First-principles data

According to DFT-PBEsol, trigonal Rb₂Pb₂AsBi (space group P3m1, no. 156) has a bulk modulus of 20 GPa.

At the DFT (LDA) level, a two-dimensional crystal of cadmium bromide (CdBr₂) shows a formation energy of -1.09 eV per atom.